DFT results

HfNbMo2N4 (space group P3m1), W substituting for Nb, 1 in 4 by GGA-PBEsol => near-Fermi-level density of states (DOS, window half-width ≈ 0.4 eV) 0.473 states/eV per atom
Cu2CdGeTe4 (space group I-42m), Pt substituting for Cd, 1 in 4 by HSE => calculated HOMO-LUMO gap 0.000 eV
AgHfS₄Y (space group #74), neutral S-on-Hf antisite defect (SHf), 28-site supercell by LDA => calculated largest energy gap near the Fermi level 0.310 eV, calculated HOMO-LUMO gap 0.310 eV
Au₃GaMg₄(110) slab (space group #123), film 11.6 angstroms in thickness by HSE => electron work function 4.08 eV